crystal	symmetry	case	method	result
SnK2Se3	No. 2	ε_biax = -0.5% in the (001) plane	DFT-PBEsol	volume 32.6 Å3/atom
SnIn2GeSe4	No. 10	-	DFT-PBEsol	Debye temperature derived from elastic moduli 208.1 K
InCu2Rh	No. 123	uniaxial strain ∥ [001]: +2.4%	DFT-PBEsol	lowest optical phonon frequency at Γ (imaginary shown as negative) 117.2 cm-1
InZn3	No. 139	-	DFT (r2SCAN)	ρ 7.537 g/cm^3; average nearest-neighbor distance ⟨dNN⟩ 2.866 Å; lattice parameter a 4.089 Å; length of lattice vector c 16.39 Å; mean bond length between the Zn site and its 12 nearest neighbours 2.894 Å